We ran WC on Y2Ir2Co (Immm) and found that its volume is 18.8 Å³ per atom.

When D1a WNi4 is calculated with LDA, the calculated electronic band gap is 0.00 eV.